Simulation summary

r2SCAN gives the (010) surface plane of orthorhombic Mn (elemental manganese) (Cmcm, orthorhombic) (13.7 Å film) a mean density of states in a window of roughly ±0.2 eV centred on EF of 1.291 states/eV per atom.

PBEsol gives a (10-10) film of Y3Pt2AuZn3 (about 13 Å thick, with La for the outermost Y) a mean density of states in a window of roughly ±0.2 eV centred on EF of 0.738 states/eV per atom.

SG4 gives tetragonal MgLaCuGa2 (I-4m2, tetragonal) a mean density of states in a window of roughly ±0.2 eV centred on EF of 0.475 states/eV per atom.

r2SCAN gives a tetragonal CaAlSi(100) slab (I4_1md, tetragonal) (8.4 Å film) a mean density of states in a window of roughly ±0.2 eV centred on EF of 0.449 states/eV per atom.

HSE06 gives the (100) surface of V5Pd (C2/m) (13.3 Å film) a mean density of states in a window of roughly ±0.2 eV centred on EF of 0.574 states/eV per atom.

rev-vdW-DF2 predicts that a sheet of 1T'-molybdenum(IV) telluride (2 layers) (remark: doubtful: the average over energy may be far from the value at the Fermi level itself, and can even change the other way) has a mean density of states in a window of roughly ±0.2 eV centred on EF of 0.252 states/eV per atom.

BEEF-vdW predicts that La3Ni2Ge2 (Immm) has a mean density of states in a window of roughly ±0.2 eV centred on EF of 0.865 states/eV per atom.

r2SCAN+SOC gives Ti2InN MAX phase a mean density of states in a window of roughly ±0.2 eV centred on EF of 0.535 states/eV per atom.

LDA predicts that a (110) film of GdAl (about 8 Å thick) has a mean density of states in a window of roughly ±0.2 eV centred on EF of 1.332 states/eV per atom, a spin polarization near the Fermi level of -21.06 % and a maximum site-projected spin moment of 7.041 Bohr magnetons.

r2SCAN+SOC gives the (110) surface of Ta4Mo5 (I4/mmm) (13.6 Å film) a mean density of states in a window of roughly ±0.2 eV centred on EF of 0.753 states/eV per atom.

HSE06 gives a (110) film of HfAuAg (about 8 Å thick) a mean density of states in a window of roughly ±0.2 eV centred on EF of 0.405 states/eV per atom.

TM predicts that trigonal Nb4V2Mo3 (P-3m1, trigonal) has a mean density of states in a window of roughly ±0.2 eV centred on EF of 1.073 states/eV per atom.

vdW-DF3-opt2 predicts that a (11-20) film of Mo2C (molybdenum hemicarbide) (about 10 Å thick) has a mean density of states in a window of roughly ±0.2 eV centred on EF of 0.861 states/eV per atom.

HSE06 predicts that a (001) film of TiNiCu2 (about 10 Å thick ({001} on the underlying tetragonal axes), with Co for the outermost Cu) has a mean density of states in a window of roughly ±0.2 eV centred on EF of 0.435 states/eV per atom.

MS0 predicts that a tetragonal W2Al5(100) slab (P4/mbm, tetragonal) (18.2 Å film) has a mean density of states in a window of roughly ±0.2 eV centred on EF of 0.471 states/eV per atom.

HISS gives a monoclinic Au8Ag3(100) slab (C2/m, monoclinic) (4.4 Å film) a mean density of states in a window of roughly ±0.2 eV centred on EF of 0.221 states/eV per atom.

HSE06 gives an orthorhombic Hf5NbRu6(001) slab (Immm, orthorhombic) (6.8 Å film) a mean density of states in a window of roughly ±0.2 eV centred on EF of 0.514 states/eV per atom.

r2SCAN predicts that the (100) surface of CaZrIr2Al (I-4m2) (8.4 Å film) has a mean density of states in a window of roughly ±0.2 eV centred on EF of 0.496 states/eV per atom.

r2SCAN predicts that a (11-20) film of RuCo2PtAl4 (about 8 Å thick ({110} on the underlying cubic axes), with Ge for the outermost Al) has a mean density of states in a window of roughly ±0.2 eV centred on EF of 0.512 states/eV per atom.

HSE06 predicts that a tetragonal YCo2Ge2(100) slab (I4/mmm, tetragonal) (5.8 Å film) (remark: doubtful) has a mean density of states in a window of roughly ±0.2 eV centred on EF of 0.476 states/eV per atom.

LDA gives cubic PrAu2In (Fm-3m, cubic) a mean density of states in a window of roughly ±0.2 eV centred on EF of 3.292 states/eV per atom, a mean Fermi speed of 1.103 10⁵ m/s, a spin polarization near the Fermi level of 83.82 % and a maximum site-projected spin moment of 1.984 Bohr magnetons.

r2SCAN+SOC predicts that a tetragonal TaMo3(100) slab (P4/nmm, tetragonal) (9.5 Å film) has a mean density of states in a window of roughly ±0.2 eV centred on EF of 0.858 states/eV per atom.

r2SCAN predicts that a (0001) film of Pt2Au (about 14 Å thick ({111} on the underlying cubic axes), with Ni for the outermost Pt) (remark: doubtful: the cell isn't fully relaxed) has a mean density of states in a window of roughly ±0.2 eV centred on EF of 0.908 states/eV per atom, a spin polarization near the Fermi level of -40.92 % and a maximum site-projected spin moment of 0.947 Bohr magnetons.

r2SCAN+rVV10 predicts that a hexagonal Mg3PdGa2Al3(10-10) slab (P-62m, hexagonal) (17.8 Å film) has a mean density of states in a window of roughly ±0.2 eV centred on EF of 0.350 states/eV per atom.